amorphous SiOCN containing 11 atomic percent hydrogen (modeled as Si40O40N18C10H14), one Xe atom, at the diffusion bottleneck of one supercell, ring containing 9 Si, 2 C, 4 N and 3 O, centred 1.67 Å from the nearest atom of the undistorted network, closest approach Xe···H 2.48 Å
functional: r²SCAN+rVV10
remark: the glass is a bond-switching model
jump distance: 8.6 Å
maximum net displacement of a glass atom in the jump over the barrier: 0.5 Å
migration energy Em for that individual jump from its shallower side, computed with coarser settings: 2.12 eV
saddle-point energy of that single hop relative to its lower-energy endpoint (lower-precision settings): 3.02 eV

a-SiO2 (normal density, bond-switching model), one Ne atom, closest guest–host pair Ne···O at 2.49 Å, in one cell's bottleneck, bounded by a ring of 7 Si plus 7 O and centred 2.41 Å from the nearest atom of the glass without the guest
functional: r²SCAN+rVV10
remark: the glass is a bond-switching model
jump distance: 3.9 Å
maximum net displacement of a glass atom in the jump over the barrier: 0.0 Å
migration energy Em for that individual jump from its shallower side, computed with coarser settings: 0.21 eV
saddle-point energy of that single hop relative to its lower-energy endpoint (lower-precision settings): 0.22 eV

a-Si3N4, one Ar atom, bottleneck site of one supercell, within a ring formed by 5 Si and 5 N atoms, centred 2.03 Å from the closest atom of the undistorted network, shortest contact Ar···Si = 2.40 Å
functional: r²SCAN+rVV10
remark: a learned potential made the glass; bonds of the glass change
jump distance: 3.6 Å
maximum net displacement of a glass atom in the jump over the barrier: 1.1 Å
migration energy Em for that individual jump from its shallower side, computed with coarser settings: 1.08 eV
saddle-point energy of that single hop relative to its lower-energy endpoint (lower-precision settings): 3.96 eV

a-Al2O3, one He atom, bottleneck site of one supercell, within a ring formed by 5 Al and 5 O atoms, centred 1.76 Å from the closest atom of the undistorted network, shortest contact He···Al = 1.86 Å
functional: r²SCAN+rVV10
remark: a learned potential made the glass
jump distance: 3.7 Å
maximum net displacement of a glass atom in the jump over the barrier: 0.3 Å
migration energy Em for that individual jump from its shallower side, computed with coarser settings: 0.34 eV
saddle-point energy of that single hop relative to its lower-energy endpoint (lower-precision settings): 1.28 eV

low-k organosilicate glass (SiCOH) with a 2:3 CH3:Si ratio (Si27C18O45H54 supercell), one HCl molecule, single-cell bottleneck, center-to-nearest-atom distance 1.82 Å in the pristine glass, closest gas–glass approach 2.24 Å between H and H
functional: r²SCAN+rVV10
remark: the glass is a bond-switching model; a lower path may be missing
jump distance: 3.1 Å
maximum net displacement of a glass atom in the jump over the barrier: 1.3 Å
migration energy Em for that individual jump from its shallower side, computed with coarser settings: 0.05 eV
saddle-point energy of that single hop relative to its lower-energy endpoint (lower-precision settings): 0.24 eV

a-C:H with 36 at.% H (modeled as C96H54), one H2 molecule, single-cell bottleneck, center-to-nearest-atom distance 1.69 Å in the pristine glass, closest gas–glass approach 1.77 Å between H and H
functional: r²SCAN+rVV10
remark: the glass is a bond-switching model
jump distance: 3.4 Å
maximum net displacement of a glass atom in the jump over the barrier: 0.5 Å
migration energy Em for that individual jump from its shallower side, computed with coarser settings: 0.18 eV
saddle-point energy of that single hop relative to its lower-energy endpoint (lower-precision settings): 0.64 eV

OSG (SiCOH) with one methyl group per Si atom (modeled as Si22C22O33H66), one N2 molecule, at one supercell's bottleneck, with a closest N–H contact of 2.54 Å and its centre 1.95 Å from the nearest atom of the empty host
functional: r²SCAN+rVV10
remark: the glass is a bond-switching model; the top is approximate, as no saddle converged
jump distance: 4.6 Å
maximum net displacement of a glass atom in the jump over the barrier: 0.8 Å
migration energy Em for that individual jump from its shallower side, computed with coarser settings: 0.09 eV
saddle-point energy of that single hop relative to its lower-energy endpoint (lower-precision settings): 0.26 eV

amorphous fluorinated silicon oxide (SiOF) with 7 at.% fluorine (simulation cell Si36F8O68), one HCl molecule, closest guest–host pair H···O at 1.82 Å, in one cell's bottleneck, bounded by a ring of 11 Si plus 11 O and centred 1.74 Å from the nearest atom of the glass without the guest
functional: r²SCAN+rVV10
remark: the glass is a bond-switching model
jump distance: 2.7 Å
maximum net displacement of a glass atom in the jump over the barrier: 1.6 Å
migration energy Em for that individual jump from its shallower side, computed with coarser settings: 0.24 eV
saddle-point energy of that single hop relative to its lower-energy endpoint (lower-precision settings): 0.32 eV

a-SiO2 with OH:Si = 1:6 (Si36O75H6 cell), one Xe atom, closest guest–host pair Xe···O at 2.88 Å, in one cell's bottleneck, bounded by a ring of 10 Si plus 10 O and centred 2.01 Å from the nearest atom of the glass without the guest
functional: r²SCAN+rVV10
remark: the glass is a bond-switching model
jump distance: 8.4 Å
maximum net displacement of a glass atom in the jump over the barrier: 2.4 Å
migration energy Em for that individual jump from its shallower side, computed with coarser settings: 1.89 eV
saddle-point energy of that single hop relative to its lower-energy endpoint (lower-precision settings): 1.90 eV

amorphous SiC:H dielectric whose H atomic fraction is 42% (represented by Si40C44H60), one N2 molecule, diffusion bottleneck in one simulation cell, ring of 12 Si + 12 C, center 1.37 Å from the nearest unperturbed host atom, closest contact d(N–H) = 2.19 Å
functional: r²SCAN+rVV10
remark: the glass is a bond-switching model
jump distance: 4.5 Å
maximum net displacement of a glass atom in the jump over the barrier: 0.5 Å
migration energy Em for that individual jump from its shallower side, computed with coarser settings: 1.20 eV
saddle-point energy of that single hop relative to its lower-energy endpoint (lower-precision settings): 1.88 eV

a-SiCN:H with 21 at.% H (modeled as Si46N32C26H28), one Xe atom, at the bottleneck window of one cell, a ring made up of 9 Si, 4 C and 5 N, centered 1.3 Å from the nearest atom of the guest-free glass, shortest contact r(Xe···H) = 2.36 Å
functional: r²SCAN+rVV10
remark: the glass is a bond-switching model
jump distance: 6.4 Å
maximum net displacement of a glass atom in the jump over the barrier: 0.8 Å
migration energy Em for that individual jump from its shallower side, computed with coarser settings: 2.56 eV
saddle-point energy of that single hop relative to its lower-energy endpoint (lower-precision settings): 3.85 eV

a-Si4O5N2, one Ar atom, bottleneck geometry for a single cell: centre to nearest atom of the empty glass 1.83 Å, ring composition 8 Si, 4 N and 4 O, shortest guest–glass separation Ar···O 2.45 Å
functional: r²SCAN+rVV10
remark: a learned potential made the glass
jump distance: 5.1 Å
maximum net displacement of a glass atom in the jump over the barrier: 0.3 Å
migration energy Em for that individual jump from its shallower side, computed with coarser settings: 1.97 eV
saddle-point energy of that single hop relative to its lower-energy endpoint (lower-precision settings): 2.97 eV

phosphosilicate glass (PSG) with P:Si = 1:8 (Si32P4O74 model), one He atom, bottleneck geometry for a single cell: centre to nearest atom of the empty glass 2.14 Å, ring composition 9 Si, 1 P and 10 O, shortest guest–glass separation He···O 2.33 Å
functional: r²SCAN+rVV10
remark: the glass is a bond-switching model
jump distance: 3.9 Å
maximum net displacement of a glass atom in the jump over the barrier: 0.1 Å
migration energy Em for that individual jump from its shallower side, computed with coarser settings: 0.16 eV
saddle-point energy of that single hop relative to its lower-energy endpoint (lower-precision settings): 0.25 eV

amorphous silicon oxycarbide with 9% C and no H (modelled as Si42C10O64), one Ar atom, at one cell's bottleneck, in a ring of 12 Si, 1 C and 11 O atoms, centred 2.79 Å from the nearest atom of the undisturbed glass, closest contact Ar to O 2.88 Å
functional: r²SCAN+rVV10
remark: the glass is a bond-switching model; the top is approximate, as no saddle converged
jump distance: 6.6 Å
maximum net displacement of a glass atom in the jump over the barrier: 0.0 Å
migration energy Em for that individual jump from its shallower side, computed with coarser settings: 0.20 eV
saddle-point energy of that single hop relative to its lower-energy endpoint (lower-precision settings): 0.23 eV

a-HfSiO4, one He atom, bottleneck geometry for a single cell: centre to nearest atom of the empty glass 2.01 Å, ring composition 3 Hf, 2 Si and 5 O, shortest guest–glass separation He···O 2.28 Å
functional: r²SCAN+rVV10
remark: a learned potential made the glass
jump distance: 5.5 Å
maximum net displacement of a glass atom in the jump over the barrier: 0.1 Å
migration energy Em for that individual jump from its shallower side, computed with coarser settings: 0.34 eV
saddle-point energy of that single hop relative to its lower-energy endpoint (lower-precision settings): 0.47 eV

Si30C10O55H30 model of organosilicate glass (SiCOH) with a methyl-to-silicon ratio of 1:3, one CH4 molecule, single-cell bottleneck, center-to-nearest-atom distance 1.74 Å in the pristine glass, closest gas–glass approach 2.02 Å between H and H
functional: r²SCAN+rVV10
remark: the glass is a bond-switching model
jump distance: 5.6 Å
maximum net displacement of a glass atom in the jump over the barrier: 0.2 Å
migration energy Em for that individual jump from its shallower side, computed with coarser settings: 0.33 eV
saddle-point energy of that single hop relative to its lower-energy endpoint (lower-precision settings): 0.37 eV